DFT results

amorphous HfO2 film surface carrying 6.7 fluorine atoms per nm², reaction Hf* + 4 F* + Al(CH3)3(g) → Hf vacancy + HfF3(CH3)(g) + AlF(CH3)2(g) at a top Hf atom (originally bonded to 5 F and 1 O), 1.19 nm² surface cell by HSE06-D3(BJ)//r²SCAN+rVV10 (remark: r2SCAN+rVV10 missed its lab check on which materials etch; one patch of a glass that a learned potential made; the surface is metastable, as it has a lower form) -> overall reaction energy, normalised to the number of atoms removed 4.09 eV
amorphous mixed oxide of indium, gallium and zinc in the atomic proportions 1:4:1, Ga atom (bonded to 5 O; 3.53 Å from the defect) at interstitial H (charge +1; as a hydroxyl; nearest metals In at 2.4 Å, Ga at 2.5 Å, Ga at 2.6 Å, Ga at 2.8 Å and Ga at 3.0 Å) by LAK on r²SCAN geometries (remark: such values missed their lab check; a learned potential made the glass) -> ⁷¹Ga quadrupolar coupling constant C_Q -15.5 MHz
amorphous mixed oxide of indium, gallium and zinc in the atomic proportions 4:2:3, O atom (bonded to 1 In and 2 Ga; 3.26 Å from the defect) at an O vacancy (charge +2; the missing O was bonded to 1 Ga and 2 Zn; nearest metals Zn at 2.0 Å, Ga at 2.1 Å, Zn at 2.3 Å, In at 3.5 Å and Ga at 3.6 Å) by r2SCAN (remark: such values missed their lab check; a learned potential made the glass) -> nuclear quadrupole coupling constant C_Q of ¹⁷O 4.28 MHz, EFG asymmetry parameter η 0.15
silicon, complex formed by a single vacancy and a substitutional Sn dopant, net spin moment: 1 μB for charge -1, 0 μB for charge -2 by HSE06 (remark: it has rearranged away from the named sites; such values missed their lab check) -> spectral width of the emission at T = 0 K (e⁻ capture, initial q = -1) 0.09 eV, emission linewidth at 0 K for hole capture by the -2 charge state 0.08 eV
single hydrogen atom at an oxygen vacancy site in amorphous In-Ga-Zn oxide, cation ratio In:Ga:Zn = 1:1:2, average over sites by r²SCAN + transition-state theory (remark: a learned potential made the glass; not checked against measurements) -> common logarithm of the jump frequency in s⁻¹ for the lowest-barrier H migration step among metal cations, charge state +1, at 100 °C -9.9, common logarithm of the jump frequency in s⁻¹ for the lowest-barrier H migration step among metal cations, charge state +1, at 250 °C -3.2, common logarithm of the jump frequency in s⁻¹ for the lowest-barrier H migration step among metal cations, charge state +1, at 400 °C 0.4
reaction Ru(PhEt)* + O* → Ru(cyclo[C(CHCH3)CHCHCHCHCH])* + OH* on Ru(0001), PhEt: ethylbenzene by harmonic transition-state theory on RPBE//rev-vdW-DF2 (remark: the barrier may be too low, as DFT didn't follow the whole path) -> log10(kf/s⁻¹) at 200 °C, per site at unit coverages -0.9, log10(kf/s⁻¹) at 300 °C, per site at unit coverages 1.5, log10(kf/s⁻¹) at 400 °C, per site at unit coverages 3.2, log10 of the reverse rate constant in s⁻¹ at 300 °C, per site at unit coverages 10.7
amorphous mixed oxide of indium, gallium and zinc in the atomic proportions 2:3:1, Ga atom (bonded to 4 O at 1.77 to 1.86 Å), quenched sample no. 2, free of defects by r²SCAN with semicore states (remark: such values missed their lab check; a learned potential made the glass; the sign means little, as η is near 1) -> ⁷¹Ga quadrupolar coupling constant C_Q 14.8 MHz
the bcc Mo(110) / 7.8 N atoms per nm² / fcc Cu(111) junction, listed from the bottom up, matched at 11:14 surface cells, strained by up to 1.7%, each crystal's close-packed rows turned from the last one's by 4° by LAK + Landauer transport (remark: the same calculation in r2SCAN missed its lab check on sharp joins of pure metals; an idealized interface) -> AR 1.11 fΩ m², average probability that an electron coming from the lower Mo is reflected 55.0 %, mean electron reflectivity seen from the upper Cu 55.6 %, Landauer G/A 0.4958 ×10¹⁵ S/m²
polar orthorhombic HfO2 (space group 29) with cation-site Dy at 12.5% and compensating O vacancies on 3.12% of the O sublattice, at zero stress, single quasirandom Hf28Dy4O62 supercell without domain walls, tensor axes: 1 long axis, 3 along P (P = 0 in fluorite) by PBEsol (remark: not checked against measurements) -> second-order elastic constant C11 326 GPa, second-order elastic constant C22 369 GPa, second-order elastic constant C33 372 GPa, second-order elastic constant C23 130 GPa, second-order elastic constant C13 113 GPa, second-order elastic constant C12 143 GPa
amorphous InGaZnO4 (cooled at 3 K/ps), O atom (neighbours Ga at 1.82 Å (which has 4 O), Zn at 2.04 Å (4 O), In at 2.14 Å (6 O), Zn at 2.24 Å (4 O)), defect-free, quenched sample 3, 1 eV broadening, energy scale calibrated to ZnO's measured peak by r²SCAN with half a core hole (remark: not checked against measurements; a learned potential made the glass) -> absolute height of the 1st of 2 peaks in the oxygen K-edge absorption spectrum 1.35 Mb, O K-edge XANES peak height (absolute cross section, 2nd of 2 peaks) 0.64 Mb
180°-twisted HfSe2 bilayer with AbC CbA stacking, under a normal load of 8 GPa, stacking sequence read from the bottom, uppercase = anion by optB86b-vdW (remark: not checked against measurements; sensitive to the choice of valence shells) -> H − H(AbC AcB) 349.04 meV per unit cell, vertical separation between the closest atomic planes of neighboring layers 3.043 Å
amorphous Al2O3 with 7.2 OH per nm², reaction O-[C4H12NSi]* + WCl5 → O-WCl4* + [C4H12NSi]Cl at a full inhibitor layer of bis(dimethylamino)dimethylsilane (bound by SiMe2(NMe2)2 + H* → SiC4H12N* + C2H7N; 1.8 per nm²), less one molecule per cell,, 1.11 nm² cell, gas at 10 Pa by transition-state theory on r²SCAN+rVV10 (remark: not checked against measurements; an unconfirmed saddle; one patch of a glass that a learned potential made; other bonds change too; the slab has a lower form; with estimated vibrations) -> log10 of the prefactor of the reaction from the adsorbed state in s⁻¹ at 400 °C 13.2, log10(k/s⁻¹) from the adsorbed state at 400 °C 5.4
reaction 4 PtSi(s) + PtCl2(CO)2(g) → 5/2 Pt2Si(s) + SiO2(s) + 2 C(s) + 1/2 SiCl4(g) by RPBE//rev-vdW-DF2 (remark: this method missed its lab check, putting depositions too far uphill) -> reaction energy without zero-point or thermal corrections -6.26 eV, Gibbs free energy change at 200 °C for gaseous reactants and products each at 1 bar -5.24 eV, Gibbs free energy change at 300 °C for gaseous reactants and products each at 1 bar -5.05 eV, Gibbs free energy change at 400 °C for gaseous reactants and products each at 1 bar -4.85 eV
amorphous phase of ZrO2, one N2 molecule, lowest-energy solute site in one amorphous cell, centred 0.74 Å from the nearest atom of the solute-free host, minimum solute–host separation r(N–Zr) = 2.43 Å by r²SCAN+rVV10 (remark: not checked against measurements; a learned potential made the glass; bonds of the glass change; for the intact gas, which may also react with the glass) -> incorporation energy E_inc (free-gas reference, negative means bound) 1.59 eV, solution-energy zero-point correction ΔE_ZPE 0.08 eV
gas-phase dissociative ionization e⁻ + AsEt2 → AsEt + C2H5⁺ + 2 e⁻ by r²SCAN-D4//ωB97X-D3(BJ) (remark: not checked against measurements) -> thermochemical threshold at 0 K 10.55 eV
LaNi2Sn2 in P4/nmm, #129, cell and coordinates from the r²SCAN meta-GGA by r²SCAN with spin–orbit coupling -> resistivity–mean free path product for transport along a, constant-λ approximation 11.7 ×10⁻¹⁶ Ω m², product of bulk resistivity and electron mean free path for current along c, with constant mean free path 18.3 ×10⁻¹⁶ Ω m², constant-mean-free-path ρλ (harmonic mean over the three principal axes) 13.3 ×10⁻¹⁶ Ω m²